Computed values

Compound	Symmetry	Case	Functional	Remark	Result	measured
VCoAs (001)	Pnma	3.4 Å thick	r²SCAN	doubtful	E_vac − EF 4.3 eV	-
LaTi2Rh2	I4/mmm	(100) surface, 8.5 Å film	r2SCAN+D3(BJ)-ATM+SOC	-	E_vac − EF 3.6 eV	-
V2PdAu5	I4/mmm	-	HSEsol	-	calculated VBM–CBM gap 0.0 eV	-
Mg4La3Sc	P4/mmm	-	HSE06	-	average DOS within approximately ±0.4 eV of the Fermi level 0.868 states/eV per atom	-
Ta3Mo5	I4mm	(100) surface, 4.5 Å film	r2SCAN+SOC	-	average DOS within approximately ±0.2 eV of the Fermi level 1.177 states/eV per atom	-
HoAu2 (001)	I4/mmm	9.0 Å thick	GGA-PBEsol	doubtful	mean NN distance 2.972 Å	-
Ti5Si3	I4/mcm	neutral Ti vacancy (14-fold site), 32-atom cell, Si-rich	HSE06	doubtful: it includes the strain energy of another functional's geometry	ΔEf 1.7 eV	-
Au2GaTe3	Cc	-	r²SCAN	-	lattice constant a 7.610 Å; unit-cell parameter b 13.26 Å; unit cell dimension c 7.555 Å; ρ 7.810 g cm⁻³; mean NN distance 2.662 Å; conventional unit cell angle β 109.2 deg	-
Ca2NiAuN	P4/mmm	neutral V_Ca, 30 atoms per supercell	GGA-PBEsol	-	average DOS within approximately ±0.4 eV of the Fermi level 0.463 states/eV per atom	-
CsRbHgTe	F-43m	As substituting for Te, 1 in 8	HSE06	doubtful: differences from other cells or methods may come from unequal k-meshes, smearings or other settings	largest atomic spin magnetic moment 0.337 μ_B	-
Ba2RuZnN	P4/mmm	C_N, sublattice concentration 1/6	GGA-PBEsol	-	substitution energy 2.3 eV	-
U2Ru2Sn	P4/mbm	Bi_Sn, sublattice concentration 1/6	HSE06	doubtful: it includes the strain energy of another functional's geometry	substitution energy 0.7 eV	-
ScZrP2	R-3m	neutral N_i, 52-atom cell, chemical potentials of the pure elements	GGA-PBEsol	-	ΔEf 1.1 eV	-
Hf4Rh3Zn (100)	I4/mmm	4.6 Å thick	HSE06	doubtful: it includes the strain energy of another functional's geometry	surface energy per unit area 1.6 J m⁻²	-
SnSi3CGe3	R3m	-	GGA-PBEsol	-	average DOS within approximately ±0.2 eV of the Fermi level 0.042 states/eV per atom	-
YMnCo4	F-43m	Cd_Mn, sublattice concentration 1/4	rev-vdW-DF2	doubtful: it includes the strain energy of another functional's geometry	substitution energy -0.3 eV	-
K2MgSnTe4	I-42m	neutral V_Mg, 32-atom cell, chemical potentials of the pure elements	MACE-MPA-0+D3(BJ) (machine-learned potential)	-	ΔEf 2.8 eV	-
columbium (Nb)	P63/mmc	(10-10) surface plane, 9.4 Å thick	vdW-DF3-opt1	-	E_vac − EF 4.3 eV	Nb (Im-3m): work function 3.96 eV (thermionic emission)
Ta3Se4	P63/m	-	GGA-PBEsol	without LO-TO splitting	maximum zone-center phonon frequency (no LO-TO splitting) 263 cm^-1	-
Hg3TeSe2	Pm	-	r²SCAN	-	mean bond length at the Se site for 4-fold coordination 2.702 Å; mean bond length at the Te site for 4-fold coordination 2.817 Å	-
VPt4Pd2	C2/m	(001) surface, 12.2 Å film	GGA-PBEsol	-	average DOS within approximately ±0.2 eV of the Fermi level 1.217 states/eV per atom	-
RhAl4Ge	I41/amd	-	MACE-MPA-0 (machine-learned potential)	-	bulk modulus 89 GPa	-
ZrSn3Se8	P-1	I_Se (site 1 of 4), sublattice concentration 1/16	HSE06	doubtful: it includes the strain energy of another functional's geometry	substitution energy -0.2 eV	-
Na4InBr5	I4/m	(110) surface, 13.5 Å film	LDA	-	ionisation energy 4.8 eV	-
MgPtPdAg	Pmmm	neutral Ag_Pt, 32-atom cell, chemical potentials of the pure elements	r2SCAN+SOC	-	ΔEf 0.3 eV	-
Sc5Cu5O13	P1	Ag_Cu (site 5 of 5), sublattice concentration 1/10	GGA-PBEsol	-	total magnetic moment per cell 0.000 μ_B; largest atomic spin magnetic moment 0.325 μ_B	-
CaPdAgZn	R3m	-	r2SCAN+SOC	-	ΔEf -0.4 eV per atom	-
FePd2Ni6 (010)	C2/m	5.3 Å thick	r²SCAN	-	calculated VBM–CBM gap 0.0 eV	-
Nb4GaC2	R-3m	-	HSE06	-	average DOS within approximately ±0.4 eV of the Fermi level 0.342 states/eV per atom	-
TiMo2S6	Cm	-	rVV10	-	average DOS within approximately ±0.4 eV of the Fermi level 0.439 states/eV per atom	-
Pt2AgSe4	I41/amd	N substituting for Se, 1 in 16	SOGGA	-	average DOS within approximately ±0.4 eV of the Fermi level 0.397 states/eV per atom	-
Sc2RhZn	Fm-3m	-	HSE06	-	calculated VBM–CBM gap 0.0 eV	-